Crystal & System & Method & Remark & Fermi level above the conduction band edge (undoped host with as many electrons in rigid bands) [eV] & Density of states at the Fermi level (undoped host with as many electrons in rigid bands) [per eV per cm³] \\
\hline
heavily zirconium-doped GaN (P63mc, 2.78% of the gallium replaced, 1.2×10²¹ dopant atoms/cm³) & periodically repeated neutral dopants, lattice constants fixed at the undoped r2SCAN values, no SOC & LAK on r2SCAN geometries & not checked against measurements & 1.299 & 2e+21 \\